Calculated properties

crystal, case, method, remark, result
hydrogen-terminated germanium (111) with one Ge-H bond per top-layer atom, "etch step (*Ge)SiF3 → *GeF + SiF2(g) (SiF2 leaving), 1.25 nm² cell", HSE06-D3(BJ)//r2SCAN+rVV10 with a CCSD(T) cluster correction, not checked against measurements, "reaction energy (to the adsorbed products, before desorption) 2.68 eV"
decomposition of SiH3Cl* to SiH3* + Cl* over silicon-terminated Mo3Si(110) with preadsorbed fluorine (17.7 atoms/nm²), 1.35 nm² cell, RPBE//rev-vdW-DF2, "not checked against measurements; the surface itself rearranges; the layer rearranges into a higher form than its reference, and a lower one may exist", reaction energy (each species adsorbed separately) 3.14 eV
surface step CpRh(cod)* → CpRh(cyclo[CCH2CH2CHCHCH2CH2CH])* + H* on the Rh(100) surface, "cod: 1,5-cyclooctadiene", rev-vdW-DF2, "this method puts whole depositions too far uphill; an adsorbate's ring lies on the surface, and has nearly left its metal", reaction energy (each species adsorbed separately) -2.06 eV
H abstraction from adsorbed AlH(N(CH3)3) to give adsorbed Al(N(CH3)3) and adsorbed H on the Al-terminated NiAl(100) surface, -, r2SCAN+rVV10//rev-vdW-DF2, this method puts whole depositions too far uphill, reaction energy (each species adsorbed separately) -0.34 eV